Calculated properties

1. PdGeS [R3, no. 146]: DFT-r2SCAN static dielectric constant κ 30.2
2. Sc$_2$PdIn [Fm-3m, no. 225]: DFT-r2SCAN ΔH$_f$ -0.67 eV/atom